Ra2CaPtO6 (#225), substitutional Cl on the O site, substitution level 1/24 by HSE06 (remark: doubtful: the cell isn't fully relaxed) -> density of states within about 0.4 eV of the Fermi level 0.292 states/eV per atom
Hf6Zr2Mn (#189), neutral Hf-on-Zr antisite, 27 atoms per supercell by HSE06 -> density of states within about 0.4 eV of the Fermi level 0.889 states/eV per atom
Mn2Fe5Co (#156) by HLE17 -> density of states within about 0.4 eV of the Fermi level 1.536 states/eV per atom
Sc2InN (#63), neutral missing Sc atom (4-fold site), 32 atoms per supercell by HSEsol -> density of states within about 0.4 eV of the Fermi level 0.386 states/eV per atom